At the r²SCAN+rVV10 level, ordered In₀.₈₇₅Al₀.₁₂₅Sb (F-43m, #216) shows a density of 5.52 g/cm³, an energy above competing phases of 5 meV/atom and a cohesive energy of 2.99 eV/atom.
According to r²SCAN, CsCl-type LiAg (Pm-3m) has a density of 6.14 g/cm³, a cohesive energy of 2.38 eV/atom and a states at Fermi level of 0.277 per eV per atom. In experiments on it, the density is 5.99 g/cm³ (CsCl type).
According to r²SCAN, the (001) face of strontium hafnium oxide Sr₂HfO₄ (P4₂/ncm, #138) has a surface energy of 0.87 J/m2.
At the r²SCAN+U level, Mo₈Sc₇ZnBa₁₆O₄₈ (I4mm, #107) shows a density of 6.22 g/cm³.
According to r²SCANh, BaPdS2 (Cmcm) has a net magnetic moment of 0.00 μB/atom.
According to the study of a defect in HSE06 (with r²SCAN's lattice and size correction), Ag on Ge's site in Cu2GeS3 (Imm2) has a defect's deepest level by HSE06, from the nearer band edge of 0.33 eV.
At the r²SCAN level, ZrNiSi2 (Pbam) shows a net magnetic moment of 0.00 μB/atom.
According to HSE06, chalcopyrite BeSnAs2 (I-42d) has a formation energy of -0.25 eV/atom.
According to RPBE, the calcium cobalt platinum silicide CaCoPt₂Si₂ (Cmmm, #65) has an adsorption energy of H by RPBE of -0.46 eV.
According to r²SCAN+rVV10, Zn(C₄H₆N₂)(HPO₃) (P2₁2₁2₁, #19) has a bulk modulus of 20 GPa.
At the DD-RSH-CAM with spin-orbit coupling level, CaIn2P2 (P63/mmc) shows a theoretical band gap of 1.17 eV.
At the r²SCAN level, the lithium palladium gold oxide LiPdAu₂O₄ (C2/m, #12) shows a formation energy of -0.69 eV/atom.